crystal	symmetry	functional	CIELAB a* − b*
Hf2ZrCo2Si3	Cmcm, no. 63	r2SCAN meta-GGA	-0.3
La4Zn3Bi8	I-42m	r2SCAN meta-GGA	3.4
ThGeS	I4/mmm, no. 139	r2SCAN+rVV10	-0.8
LaMgGeSi	I41/amd	r2SCAN meta-GGA	0.7